First-principles data

formula & method & distance to the nearest Cu atom (at the easiest hop's saddle) [Å] & height above the clean surface's outermost atom (at the easiest hop's saddle) [Å] & Bader charge (at the easiest hop's saddle) [e] & magnitude of its Hirshfeld spin moment (at the easiest hop's saddle) [μB] \\
\hline
In adatom on Cu(110) & r²SCAN+rVV10 & 2.53 & 1.58 & 0.33 & 0.00 \\